Computed values

tetragonal V5Al4 [I4/mmm, No. 139], (110) surface, film 12.2 angstroms in thickness by HISS → D(E) averaged from about 0.2 eV below to about 0.2 eV above EF 0.487 states/eV per atom